Simulation summary

Sc$_{3}$S (Cmcm) (ε_[010] = -1.5%, uniaxial) was studied in r2SCAN-L, where its D(E) averaged from about 0.2 eV below to about 0.2 eV above E$_{F}$ equals 0.973 states/eV per atom.

Nb$_{2}$Ru$_{5}$Ir (Pmmm) was studied in r2SCAN+rVV10, where its D(E) averaged from about 0.2 eV below to about 0.2 eV above E$_{F}$ equals 1.012 states/eV per atom.